DFT results

According to r2SCAN molecular dynamics, the recoil ejection of Cl from the surface of surface obtained by adding 1.2 Cl atoms per nm² to bare Mo(110) (outward normal impulse on an outermost chlorine atom bound to the surface via 3 molybdenum neighbors, recoil energy 4.639 eV, one trajectory in a 0.84 nm² simulation cell at 0 K) has a maximum attractive force on the departing Cl atom of 2.03 eV/Å, an upward displacement of the Cl atom at maximum force of 0.69 Å, an off-normal flight angle at the point of Cl escape of 4 °, an in-plane E_k of the Cl recoil as it escapes the surface of 0.00 eV, a slab kinetic energy as the Cl atom clears the surface of 0.07 eV and a maximum atomic displacement in the slab as the Cl atom clears the surface of 0.16 Å.